DFT results

formula	symmetry	experimental value	theory	result
monoclinic In5TlS8	C2/m, no. 12	-	r²SCAN+rVV10	formation energy -0.76 eV per atom
wurtzite boron monophosphide	-	BP (zincblende, F-43m): static permittivity = 11 (300 K)	HSE06	static dielectric constant 8.4